* hexagonal La2O3, missing oxygen atom (VO), charge -2, spin 1, on the O site with 4 La at a mean 2.39 Å, about C3v symmetry, nucleus: O with 4 La at 2.35 to 2.48 Å, 8.49 Å from the atom with the most spin: r2SCAN on HSE06 geometries quadrupole coupling eQVzz/h of ¹⁷O -0.50 MHz, net spin on the atom (in its Voronoi cell) -0.003 electrons
* corundum (Al2O3), complex formed by a lanthanum-on-aluminum substitution and a gallium-on-aluminum substitution (LaAl–GaAl), charge +2, spin 1, about C1 symmetry, nucleus: O with 3 Al at 1.86 to 1.95 Å, 1 O at 2.11 Å and 1 La at 2.23 Å, 5.31 Å from the atom with the most spin: r2SCAN on HSE06 geometries quadrupole coupling eQVzz/h of ¹⁷O -4.38 MHz, net spin on the atom (in its Voronoi cell) 0.319 electrons
* α-quartz SiO2 (P3221), S on O's site next to a vacancy of Si, charge +1, spin 1/2, about C1 symmetry, nucleus: O with 2 Si at 1.61 to 1.62 Å, 3.5 Å from the atom with the most spin: r2SCAN on HSE06 geometries (remark: this charge is never the stable one) quadrupole coupling eQVzz/h of ¹⁷O -5.20 MHz, net spin on the atom (in its Voronoi cell) 0.013 electrons
* ordered Hf0.5Zr0.5O2 (No. 7), complex formed by an aluminum-on-zirconium substitution and an aluminum-on-hafnium substitution (AlZr–AlHf), polar orthorhombic phase, Hf and Zr in alternate (001) planes, charge -1, spin 1/2, about C1 symmetry, nucleus: O with 2 Zr at 2.00 to 2.10 Å and 1 Hf at 2.03 Å, 2.83 Å from the atom with the most spin: DD-PBE0 on HSE06 geometries (remark: this charge is never the stable one; the sign means little, as η is near 1) quadrupole coupling eQVzz/h of ¹⁷O -1.12 MHz
* wurtzite ZnO (P63mc), Li on Zn's site next to Mg on Zn's site, charge 0, spin 1/2, about Cs symmetry, nucleus: O with 4 Zn at 1.95 to 1.99 Å, 3.05 Å from the atom with the most spin, mean of 2 alike: r2SCAN on HSE06 geometries quadrupole coupling eQVzz/h of ¹⁷O -0.73 MHz, net spin on the atom (in its Voronoi cell) 0.041 electrons
* monoclinic HfO2 (No. 14), complex formed by a tungsten-on-hafnium substitution and a lutetium-on-hafnium substitution (WHf–LuHf), charge 0, spin 1/2, about C1 symmetry, nucleus: O with 1 W at 2.12 Å and 3 Hf at 2.17 to 2.27 Å, 2.12 Å from the atom with the most spin: r2SCAN on HSE06 geometries quadrupole coupling eQVzz/h of ¹⁷O -2.26 MHz, net spin on the atom (in its Voronoi cell) 0.039 electrons
* tetragonal SrTiO3 (No. 140), palladium-on-titanium substitution (PdTi), charge -1, spin 1/2, about C1 symmetry, nucleus: O with 1 Ti at 1.94 Å, 1 Pd at 1.99 Å and 4 Sr at 2.62 to 2.89 Å, 1.99 Å from the atom with the most spin: r2SCAN on HSE06 geometries (remark: some of the distortion may be the host's own) quadrupole coupling eQVzz/h of ¹⁷O -6.01 MHz, net spin on the atom (in its Voronoi cell) 0.009 electrons
* m-ZrO2, complex formed by a titanium-on-zirconium substitution and a fluorine-on-oxygen substitution (TiZr–FO), charge -1, spin 1, on the O site with 3 Zr at a mean 2.09 Å, about C1 symmetry, nucleus: O with 3 Zr at 2.12 to 2.18 Å and 1 Ti at 2.27 Å, 2.27 Å from the atom with the most spin: DD-PBE0 on HSE06 geometries (remark: the sign means little, as η is near 1) quadrupole coupling eQVzz/h of ¹⁷O 0.59 MHz
* cubic Y2O3 (Ia-3), Al on Y's site next to Hf on Y's site, charge 0, spin 1/2, on the Y site with 6 O at a mean 2.28 Å and the Y site with 6 O at a mean 2.28 Å, about C1 symmetry, nucleus: O with 1 Hf at 2.08 Å and 3 Y at 2.27 to 2.33 Å, 4.16 Å from the atom with the most spin: r2SCAN on HSE06 geometries quadrupole coupling eQVzz/h of ¹⁷O -0.95 MHz, net spin on the atom (in its Voronoi cell) 0.053 electrons
* hafnon (HfSiO4), vanadium-on-hafnium substitution, charge 0, spin 1/2, about D2d symmetry, nucleus: O with 1 Si at 1.63 Å, 1 Hf at 2.11 Å and 1 V at 2.17 Å, 2.17 Å from the atom with the most spin, mean of 4 alike: r2SCAN on HSE06 geometries quadrupole coupling eQVzz/h of ¹⁷O 3.82 MHz, net spin on the atom (in its Voronoi cell) -0.026 electrons
* argutite (GeO2), complex formed by a missing oxygen atom and an arsenic-on-germanium substitution (VO–AsGe), charge 0, spin 1/2, about Cs symmetry, nucleus: O with 1 As at 1.90 Å and 2 Ge at 1.90 to 1.95 Å, 4.38 Å from the atom with the most spin: r2SCAN on HSE06 geometries (remark: this charge is never the stable one) quadrupole coupling eQVzz/h of ¹⁷O 8.71 MHz, net spin on the atom (in its Voronoi cell) 0.018 electrons
* zircon-type ZrSiO4, lanthanum-on-zirconium substitution (LaZr), charge +1, spin 1, about C1 symmetry, nucleus: O with 1 Si at 1.66 Å and 2 Zr at 2.20 to 2.30 Å, 2.26 Å from the atom with the most spin: PBEsol on HSE06 geometries (remark: the defect's images may have set the spin's place; the sign means little, as η is near 1) quadrupole coupling eQVzz/h of ¹⁷O 3.39 MHz
* rutile TiO2 (P42/mnm), Hg on Ti's site, charge -1, spin 1/2, about Ci symmetry, nucleus: O with 2 Ti at 1.93 to 1.94 Å and 1 Hg at 2.13 Å, 2.13 Å from the atom with the most spin, mean of 2 alike: r2SCAN on HSE06 geometries (remark: this charge is never the stable one) quadrupole coupling eQVzz/h of ¹⁷O -6.33 MHz, net spin on the atom (in its Voronoi cell) 0.209 electrons
* B1 MgO, complex formed by a missing magnesium atom and an aluminum-on-magnesium substitution (VMg–AlMg), charge 0, spin 1/2, about Cs symmetry, nucleus: O with 5 Mg at 2.14 to 2.22 Å, with the most spin: r2SCAN on HSE06 geometries (remark: HSE06, which gave the structure, may spread the hole too far; its structure isn't quite that of the measured centre) quadrupole coupling eQVzz/h of ¹⁷O -11.0 MHz, net spin on the atom (in its Voronoi cell) 0.607 electrons
* beta-Ga2O3 (No. 12), complex formed by a magnesium-on-gallium substitution and a fluorine-on-oxygen substitution (MgGa–FO), charge +1, spin 1/2, on the O site with 3 Ga at a mean 1.91 Å and the Ga site with 6 O at a mean 2.00 Å, about C1 symmetry, nucleus: O with 2 Ga at 1.92 to 2.11 Å and 1 Mg at 2.13 Å, with the most spin: r2SCAN on HSE06 geometries quadrupole coupling eQVzz/h of ¹⁷O -11.0 MHz, net spin on the atom (in its Voronoi cell) 0.735 electrons